1. diamond-cubic Ge (Fd-3m), Cr_Ge, expt. lattice, charge state -1, total spin 3/2, point group ≈ C3v: HSE06 (remark: may be spin-contaminated; sensitive to the k-mesh) net unpaired spin on all chromium atoms combined 3.73 electrons, net unpaired spin on all germanium atoms combined -0.72 electrons